{"formula": "Mo5Si3", "sg": "I4/mcm, No. 140", "case": "randomly placed Mo atoms on Si sites, defect-to-lattice-site ratio 6.2:100, corresponding to 17% of the silicon positions", "xc": "GGA-PBEsol", "density [g/cm³]": 8.68, "volume change from the perfect crystal with as many sites (uncertain by 0.5 points or more) [%]": 2.1}
{"formula": "the reactant complex of the gas-phase reaction MoOCl4 + Si(NH2)(OSiH3)3 → Mo(OSi(OSiH3)3)(NH2)Cl4", "case": "singlet; second reactant: a molecular model of an amino group on oxide; surface modeled: silicon oxynitride", "xc": "ωB97M-V//ωB97X-D3(BJ)", "remark": "not checked against measurements", "enthalpy at 298 K relative to the separated reactants [kJ/mol]": -58.0}
{"formula": "non-crystalline InGaZnO4", "case": "Zn atom (bonded to 4 O; 3.89 Å from the defect) at an O vacancy holding one H (charge -1; as H on metal; the missing O was bonded to 1 Ga and 3 Zn; nearest metals Zn at 1.8 Å, Zn at 1.9 Å, Zn at 2.0 Å, Ga at 3.0 Å and In at 3.3 Å)", "xc": "r²SCAN", "remark": "such values missed their lab check; a learned potential made the glass; it may ionize in a larger cell; metals trap two of the electrons, and in HSE06 such forms are almost never as stable as charge +1; the sign means little, as η is near 1", "quadrupole coupling C_Q of ⁶⁷Zn [MHz]": 11.7, "field-gradient asymmetry η": 0.94}
{"formula": "CpH adsorbed on Mo(111)", "xc": "r²SCAN+rVV10//rev-vdW-DF2", "remark": "the same calculation in rev-vdW-DF2 missed its lab check", "adsorption energy (negative if bound) [eV]": -2.59, "formation energy (against CH4(g) and H2(g)) [eV]": 4.18}
{"formula": "the gas-phase dissociative electron attachment e⁻ + TiH2F2 → TiHF2⁻ + H", "xc": "B2GP-PLYP-D3(BJ)//ωB97X-D3(BJ)", "remark": "not checked against measurements", "thermochemical threshold energy at 0 K [eV]": 1.26}
{"formula": "one Y atom on free-standing pristine monolayer GaS", "case": "at the transition state for passing through", "xc": "r²SCAN+rVV10", "deformation energy of the sheet [eV]": 0.29}
{"formula": "β-N4Si3", "case": "C on the N site, on N bonded to 3 Si at 1.73 Å on average, magnetization 1 μB per cell at charge 0 and 0 μB per cell at charge -1, not the lowest-energy form at charge -1", "xc": "r²SCAN", "remark": "such values missed their lab check", "emission width at 0 K (electron capture at charge 0) [eV]": 0.64, "emission width at 0 K (hole capture at charge -1) [eV]": 0.61}
{"formula": "7 O atoms/nm² at the interface between MnP-type NiSi(010) and MnP-type NiSi(010)", "case": "written bottom/top, parallel close-packed rows", "xc": "r²SCAN", "remark": "an idealized interface", "net Bader charge per area of the O [e/nm²]": -12.0}
{"formula": "Er-doped polar orthorhombic Hf0.5Zr0.5O2 (Pca2₁) with Er on 6.25% of cation sites and charge-compensating vacancies on 1.56% of O sites", "case": "zero external stress, one special quasi-random Hf15Zr15Er2O63 cell, domain-wall-free switching with interchange of the spacer and polar layers", "xc": "r²SCAN+rVV10", "mean travel of the anions relative to the cations [Å]": 0.536, "effective charge of an anion over its travel [e]": -1.96}
{"formula": "Ta(CH3)3Cl on Si-terminated TaSi2(10-12)", "xc": "rev-vdW-DF2", "remark": "this method missed its lab check; some starts fell apart, so it may be short-lived", "formation energy (against Ta(s), CH4(g), HCl(g) and H2(g)) [eV]": 0.85}
{"formula": "defect complex V_O + 2 F near the heterointerface of an amorphous HfO2 film on amorphous SiO2", "case": "depth in a-HfO2 = 1.2 Å, relative to interface 1", "xc": "r²SCAN", "remark": "one site in one model; shallow levels aren't counted; includes a wider rearrangement of the stack", "stable charge across the gap of amorphous HfO2 [e]": 0.00}
{"formula": "the gas-phase dissociative electron attachment e⁻ + InH(NMe2)2 → In(NMe2)2 + H⁻", "xc": "PBE0-D3(BJ)//ωB97X-D3(BJ)", "remark": "not checked against measurements", "thermochemical threshold energy at 0 K [eV]": 2.21}
{"formula": "SiCl* + H* → HCl* + Si* step on the Si-terminated (112) facet of tetragonal MoSi2", "xc": "rev-vdW-DF2", "remark": "not checked against measurements; the surface itself rearranges", "reaction energy (each species adsorbed separately) [eV]": 1.16}
{"formula": "amorphous In-Ga-Zn oxide (In:Ga:Zn = 2:1:2)", "case": "O atom (bonded to 2 In, 1 Ga and 1 Zn at 1.91 to 2.32 Å), defect-free, quenched sample 2", "xc": "r²SCAN", "remark": "such values missed their lab check; a learned potential made the glass; the sign means little, as η is near 1", "quadrupole coupling C_Q of ¹⁷O [MHz]": 2.69, "field-gradient asymmetry η": 0.96}
{"formula": "isolated neutral C–Co atom pair", "case": "lowest-energy spin-unrestricted solution found", "xc": "scalar-relativistic ωB97M-V", "remark": "unlike r2SCAN's", "net number of unpaired spins (0.2 Å apart)": 1, "net number of unpaired spins (0.35 Å apart)": 1, "net number of unpaired spins (0.4 Å apart)": 1}
{"formula": "α-cristobalite SiO2(101) with 4.9 single silanols per nm²", "case": "surface O atom (bonded to Si, and to Si of the adsorbate; 0.1 Å above the adsorbate-free surface's top heavy atom) beside the adsorbed product of the step O-SiMe2(NMe2)* + iPrOH → O-SiMe2(OiPr)* + HNMe2 (earlier: SiMe2(NMe2)2 binds at O-H and loses NMe2 as HNMe2), coverage 0.61 per nm²", "xc": "PBEsol ΔSCF on r²SCAN+rVV10 geometries", "remark": "its lab check passed, but had no case like this; the product may have lower forms", "core-level O 1s binding energy (from the vacuum level of the adsorbate-free surface, calibrated to one measured line) [eV]": 537.88, "core-level O 1s binding-energy shift (relative to the substrate's own line) [eV]": -0.06}
{"formula": "cubic AsB", "sg": "F-43m, No. 216", "case": "interstitial Ni, charge state 0, 1×10²⁰ defects per cm³", "xc": "PBEsol (partly with r²SCAN force constants) + T-matrix and Boltzmann transport", "remark": "the same calculation in r2SCAN missed its lab check", "lattice thermal conductivity at 200 K [W/(m K)]": 244, "lattice thermal conductivity at 400 K [W/(m K)]": 183, "lattice thermal conductivity at 600 K [W/(m K)]": 144}
{"formula": "HfO4Zr", "sg": "Pc, No. 7", "case": "Pt on the Hf site, total spin moment of 0 μB in the -2 charge state and 1 μB in the -3 charge state, with a metastable structure in the -2 charge state", "xc": "DD-r²SCAN", "remark": "it has rearranged away from the named sites; one charge is never the lowest (negative U); the host also self-traps holes; such values missed their lab check", "emission width at 0 K (hole capture at charge -3) [eV]": 0.53}
{"formula": "amorphous HfO2 with 6.7 OH per nm²", "case": "(cyclopentadienyl)tris(dimethylamido)hafnium adsorbed on a full inhibitor layer of butyltrihydroxysilane (bound by Si(nBu)(OH)3 + OH* → SiC4H11O3* + H2O; 4.2 per nm²), less one molecule per cell,, 1.19 nm² cell", "xc": "r²SCAN+rVV10", "remark": "not checked against measurements; includes a rearrangement of the surface; one patch of a glass that a learned potential made; the reference layer relaxed to a lower form", "molecular adsorption energy (negative if bound) [eV]": -0.93}
{"formula": "otherwise H-covered Ge(001)-2×1, with its top layer of Si", "case": "band of the rock of SiH2 bonded to two Ge (one mode per cell) at the reacting site before the step Cl* + H* → HCl(g) (with both atoms from the first of two neighbouring top atoms that aren't dimerised (SiH-Cl and SiH-H); each site atom also has an outer H), 2.6 nm² cell", "xc": "GGA-PBEsol", "remark": "not checked against measurements", "infrared intensity (per cell, field normal to the surface) [km/mol]": 0.0}
{"formula": "amorphous oxide with a metal composition of In:Ga:Zn = 1:3:6", "case": "Zn atom (bonded to 4 O; 3.70 Å from the defect) at an O vacancy holding one H (charge +1; as H on metal; the missing O was bonded to 2 Ga and 2 Zn; nearest metals Ga at 1.9 Å, Zn at 2.1 Å, Zn at 2.5 Å, Ga at 3.0 Å and Zn at 3.1 Å)", "xc": "LAK on r²SCAN geometries", "remark": "such values missed their lab check; a learned potential made the glass", "quadrupole coupling C_Q of ⁶⁷Zn [MHz]": -12.2}
{"formula": "CHCCHCO(a) → CHCCH(a) + CO(a) on the rhodium (111) surface", "xc": "r²SCAN+rVV10//rev-vdW-DF2", "remark": "the same calculation in rev-vdW-DF2 missed its lab check; the slab's lower magnetic state isn't used", "activation barrier from the adsorbed reactant [eV]": 0.73, "energy of the transition state relative to the gas-phase reactant [eV]": -3.89}
{"formula": "the reaction CH3CH2CH3* → CH3CHCH3* + H* on Al-terminated Al3Ti(110)", "xc": "r²SCAN+rVV10//rev-vdW-DF2", "remark": "the same calculation in rev-vdW-DF2 missed its lab check", "activation barrier from the adsorbed reactant [eV]": 1.58, "energy of the transition state relative to the gas-phase reactant [eV]": 1.32}
{"formula": "InP:Si (F-43m, N_Si = 6.1×10²⁰ cm⁻³, 3.12% of P sites)", "case": "non-SOC calculation, ordered array of charge-neutral dopants, undoped r2SCAN+rVV10 cell parameters", "xc": "LAK on r²SCAN geometries", "remark": "not checked against measurements", "Fermi level below the valence band edge (undoped host with as many holes in jellium) [eV]": 0.165}